Computed values

Crystal  Symmetry  Case  Theory  Work function φ [eV]
CoAg  P3m1, no. 156  (11-20) face, thickness t = 8.1 Å  PBEsol  4.35